Calculated properties

| Compound | Theory | Result |
|---|---|---|
| a Σ7(123) grain boundary in W with H in hole 2 | r2SCAN (VASP, on a learned potential's structure, coarse mesh, grain ang: 16, relaxed ang: 12) | average segregation energy per defect -0.96 eV; grain boundary energy 1.72 J/m² |
| Se-on-Si defect in atomic layer 2 (site 2, next to 4 Si atoms) of the Si/amorphous Pt0.50Si0.50 junction, sample 4 | r2SCAN | V_doped − V_undoped 6.84 Å3; energy left over after taking out the dopant atom 0.00068 eV; residual volume change after dopant removal (absolute value) 0.26 Å3 |
| H hopping along Si⁰-Si¹⁺-O at a thick Si(001)/SiO2 interface, model H (entry 29: Si-Si 2.36 Å, Si-O-Si 145°) | r2SCAN (CP2K, relaxed, mesh: 3) | formation energy referenced to the atom in crystalline Si -0.03 eV |
| (10-14) GB in Ru (configuration 2) with interstitial C at site 3 | r2SCAN | average segregation energy per defect -1.26 eV; excess volume 0.435 Å |
| oxygen adsorbed on Pd(111) | r2SCAN (VASP, free layers: 2, k points: 12, layers: 4) | adsorption energy of oxygen at a coverage of 1/4 ML -1.59 eV; perpendicular O vibrational frequency at 1/4 ML 471 1/cm |
| B-on-Si defect in atomic layer 5 (site 2, next to 4 Si atoms) of the Si/amorphous Ti0.33Si0.67 junction, sample 4 | r2SCAN | V_doped − V_undoped -9.81 Å3; energy left over after taking out the dopant atom 0.0017 eV; residual volume change after dopant removal (absolute value) 0.084 Å3 |
| oxygen adsorbed on a single atomic layer of ruthenium on silver (111) subjected to -3% strain | HSE06 (our DFT code, free layers: 2, k points: 12, layers: 4) | adsorption energy of oxygen at a coverage of 1/4 ML -3.80 eV; work function change at 1/4 ML -0.27 eV |
| a-Ti0.50(Si,Ge)0.50/Si0.5Ge0.5 contact sample 10 with interstitial S in the film (site 3, neighbors: 3 Ti, 1 Ge, 3 Si) | a tunnelling model on HSE06 + spin-orbit coupling | log10(contact resistivity in ohm-cm²) -9.01 |
| Σ27(115) copper grain boundary with one carbon atom occupying interstice 1 and another replacing the host atom at the spacious site | r2SCAN (our DFT code, on a learned potential's structure) | RA 0.756 fΩ m² |
| C for Ge in plane 2 (site 2, with 2 Ge and 2 Si as neighbours) at a contact of amorphous Ti0.62(Si,Ge)0.38 on Si0.5Ge0.5, sample 1 | r2SCAN (VASP, unrelaxed, k points: 2) | segregation energy relative to the bulk 0.1 eV; n-SBH change -0.01 eV |
| Si-site Se at the junction of amorphous Ti0.50Si0.50 with Si (sample no. 11, layer 2, site no. 3, local environment: 3 Ti, 3 Si) | r2SCAN | V_doped − V_undoped 6.63 Å3; energy left over after taking out the dopant atom 0.00051 eV; residual volume change after dopant removal (absolute value) 0.0068 Å3 |
| the insertion of B(OH) into H3Si-SiH2OH | ωB97M-V (PySCF) | reaction energy E_rxn -180.63 kJ mol⁻¹ |